Crystal  System  Functional  Remark  Result
clean Rh(111) surface  Mo atom (in Cl3MoO; bonded to O and 3 Cl, and to 3 Rh of the surface) of the adsorbed product of the step MoOCl4 → MoOCl3* + Cl*, θ = 1.01 nm⁻²  PBEsol ΔSCF on r2SCAN+rVV10 geometries  its lab check passed, but had no case like this; its calibration, in a metal, may not carry over; the product may have lower forms; less sure for a transition metal in a compound  Mo 3d5/2 core-level binding energy relative to EF (calibrated against one experimental peak) 229.16 eV
clean Mo(110) surface  surface Mo atom (bonded to 10 Mo, and to C of the adsorbate; 0.1 Å above the adsorbate-free surface's top heavy atom) beside intact adsorbed COS, θ = 0.89 nm⁻²  RPBE ΔSCF on r2SCAN+rVV10 geometries  its lab check passed, but had no case like this; partly dissociated, with a bond stretched by over 18%; at best metastable, as a reacted form is lower  Mo 3d5/2 core-level binding energy relative to EF (calibrated against one experimental peak) 227.72 eV; molybdenum 3d5/2 core-electron binding energy shift (ΔCEBE) from the same level in the substrate -0.17 eV
adsorbate-free In₂O₃(111) in the bixbyite structure  Mo atom (bonded to 2 O and 2 Cl, and to O of the surface) of intact adsorbed MoO2Cl2, θ = 0.56 nm⁻²  r2SCAN ΔSCF on r2SCAN+rVV10 geometries  its lab check passed, but had no case like this; its calibration, in a metal, may not carry over; at best metastable, as a reacted form is lower; less sure, as electrons probably drifted into a level that the hole pulls down; functionals disagree widely; less sure for a transition metal in a compound  EB(Mo 3d5/2) (adsorbate-free surface E_vac = 0, calibrated to one experimental line) 237.61 eV
bare β-Ga₂O₃ (010) surface  Mo atom (in ClMoO2; bonded to 2 O and Cl, and to 2 O of the surface) of reacted MoO2Cl2 (split into ClMoO2 (on Ga and O) and Cl (on Ga)), θ = 0.73 nm⁻²  PBEsol ΔSCF on r2SCAN+rVV10 geometries  its lab check passed, but had no case like this; the surface is metastable, as it has a lower form; its calibration, in a metal, may not carry over; other products may be lower; less sure, as electrons probably drifted into a level that the hole pulls down; functionals disagree widely; less sure for a transition metal in a compound  EB(Mo 3d5/2) (adsorbate-free surface E_vac = 0, calibrated to one experimental line) 237.83 eV
clean monoclinic ZrO₂(001) surface  Mo atom (in ClMoO2; bonded to 2 O and Cl, and to 2 O of the surface) of reacted MoO2Cl2 (split into ClMoO2 (on O and Zr) and Cl (on Zr)), θ = 0.93 nm⁻²  HSE06 ΔSCF on r2SCAN+rVV10 geometries  its lab check passed, but had no case like this; the surface is metastable, as it has a lower form; its calibration, in a metal, may not carry over; other products may be lower; less sure, as electrons probably drifted into a level that the hole pulls down; functionals disagree widely; less sure for a transition metal in a compound  EB(Mo 3d5/2) (adsorbate-free surface E_vac = 0, calibrated to one experimental line) 239.17 eV
clean W(110) surface  Mo atom (bonded to 8 C, and to 4 W of the surface) of intact adsorbed Mo(C6H6)2, θ = 0.88 nm⁻²  PBEsol ΔSCF on r2SCAN+rVV10 geometries  its lab check passed, but had no case like this; partly dissociated, with a bond stretched by over 18%; its calibration, in a metal, may not carry over; less sure for a transition metal in a compound  Mo 3d5/2 core-level binding energy relative to EF (calibrated against one experimental peak) 227.80 eV